[r²SCAN with HSE06 band edges] Sr6CaZrB6O18 (R-3), point defect La_Ca (remark: further charges may be stable): transition level above valence band (+1/0) = 4.48 eV, transition level below conduction band (+1/0) = 1.60 eV
[r²SCAN+rVV10] Pb2CeCl8 (C2/m): volume = 29.5 Å³ per atom
[r2SCAN meta-GGA] double perovskite LuBa2SbO6(111) surface, half a plane of Lu termination above BaO3: outer atoms move out from slab middle (Lu) = -0.25 Å
[r²SCAN+U] K2FeSO4F3(110) surface (Pbcn), half a plane of O termination above K, from the bulk band edges: electron affinity = 3.53 eV
[r²SCAN with HSE06 band edges] Zr2Ba3O7 (I4/mmm), point defect Zr_Ba, Wyckoff 4e, x = 0, y = 0, z = 0.19 (remark: further charges may be stable): unpaired electrons (charge +2) = 0.00, unpaired electrons (charge +1) = 1
[r²SCAN with HSE06 band edges] ordered GaAs0.25P0.75 (P-43m), point defect O_As (remark: further charges may be stable): zero phonon line (hole capture at charge -1) = 1.26 eV, relaxation energy (hole capture at charge -1) = 0.77 eV, mean phonon energy (hole capture at charge -1) = 21 meV, lower bound on the Huang Rhys factor (hole capture at charge -1) = 36.0, classical barrier to nonradiative capture (hole capture at charge -1) = 0.08 eV, emission peak if radiative (hole capture at charge -1) = 0.49 eV
[r²SCAN+rVV10] SnCdCu2Te4 (I-42m): nearest neighbours (Cu–Te) = 2.57 Å, nearest neighbours (Sn–Te) = 2.79 Å, nearest neighbours (Cd–Te) = 2.82 Å
[r²SCAN+rVV10 with HSE06 band edges] ordered RbSbSe1.5S0.5 (P1), point defect V_Rb, Wyckoff position 1a at (0.31, 0.71, 0.48), chemical potentials most favourable to the defect: formation energy with Fermi level at valence band top (charge +1) = 0.44 eV, formation energy with Fermi level at valence band top (charge -1) = 1.54 eV
[r2SCAN meta-GGA] Fe2Bi5O12(100) surface (C2/m), Bi termination above Bi and 2 O: outer atoms move out from slab middle (Bi) = -0.21 Å
[r²SCAN+rVV10 with HSE06 band edges] AsO2 (Pnma), interstitial H, in the growth that favours it most: formation energy with Fermi level in mid gap = 1.22 eV
[r²SCAN+rVV10] C10H12Br10S8 (P-1), (010) surface, ending in 2 H over S: tensile surface stress averaged over directions = 0.1 N/m
[r²SCAN+rVV10] NbK3S4(011) surface (Pnma), S termination above KS: outer atoms move out from slab middle (S) = -0.14 Å
[r2SCAN meta-GGA] VNbAu2S4(0001) surface (P-6m2), S termination above Nb and, on the other side, Au termination above S and V: mean surface energy = 0.86 J/m², mean tensile surface stress averaged over directions = 0.3 N/m
[HSE06 hybrid DFT] åkermanite-type CoBa2Ge2O7(110) surface, Ba termination above 2 O, from the bulk band edges: electron affinity = 0.70 eV
[r²SCAN+rVV10 with HSE06 band edges] ThSrBr6 (Pmma), point defect Se_Br, Wyck. 4i, x/a = 0.07, y/b = 0, z/c = 0.86: unpaired electrons (charge +2) = 1, unpaired electrons (charge +1) = 0.00, unpaired electrons (charge 0) = 1, unpaired electrons (charge -1) = 0.00
[r2SCAN meta-GGA] Ti0.762Ge0.238O2 (P42/mnm), random mixed crystal: formation energy = -2.94 eV per atom